Crystal	Case	Theory	Remark	Result
P substituting for Si at the coincidence interface of tetragonal MoSi2(110) with Ta-terminated WC-type TaN(0001)	one solute atom per 0.71 nm², matched at 4:9 surface cells, rotated by 0.1°, TaN strained by 2.8% and 2.5%	RPBE	not checked against measurements; an idealized interface, with no sites tried inside the TaN	impurity segregation energy at the most favourable site with respect to a substitutional lattice site in bulk MoSi₂ (negative = exothermic) -0.41 eV
Al_Si at the coincidence interface of tetragonal MoSi₂(110) with elemental Ru(0001)	substituting on the most open Si site, one solute atom per 1.24 nm², matched at 7:19 surface cells, rotated by 4.2°, Ru strained by 1.6% and 1.3%	r2SCAN	not checked against measurements; an idealized interface, with no sites tried inside the Ru	solute segregation energy, referenced to a substitutional site in bulk MoSi₂ (negative values favour segregation) -0.03 eV
Ti substituting for Mo at the coincidence interface of tetragonal MoSi2(110) with Ti-terminated TiN(111)	one solute atom per 0.71 nm², matched at 4:9 surface cells, rotated by 0.1°, TiN strained by 0.9% and 0.6%	RPBE	not checked against measurements; an idealized interface, with no sites tried inside the TiN	impurity segregation energy at the most favourable site with respect to a substitutional lattice site in bulk MoSi₂ (negative = exothermic) -0.17 eV
As in place of Si at the coincidence heterointerface of tetragonal MoSi₂(110) and O-terminated trigonal α-quartz SiO₂(0001)	substituting on the most open Si site, one solute atom per 1.59 nm², matched at 9:7 surface cells, rotated by 19°, SiO2 strained by 4.4% and 4%	r2SCAN	not checked against measurements; an idealized interface, with no sites tried inside the SiO2; the partner has distorted	solute segregation energy, referenced to a substitutional site in bulk MoSi₂ (negative values favour segregation) -1.01 eV
Ti substitution for Mo at the (114)[11̄0] symmetric tilt GB in C11b-type MoSi₂	substituting for Mo 0.5 Å from the boundary plane, one solute atom per 0.81 nm²	r2SCAN	not checked against measurements	solute segregation energy, referenced to a substitutional site in bulk MoSi₂ (negative values favour segregation) -0.69 eV
Al substituting for Mo at the coincidence interface of tetragonal MoSi₂(110) with β-Si₃N₄(0001)	substituting on the most open Mo site, one solute atom per 0.53 nm², matched at 3:1 surface cells, rotated by 29.9°, Si3N4 strained by 3.1% and 2.8%	r2SCAN	not checked against measurements; an idealized interface, with no sites tried inside the Si3N4	solute segregation energy, referenced to a substitutional site in bulk MoSi₂ (negative values favour segregation) -2.92 eV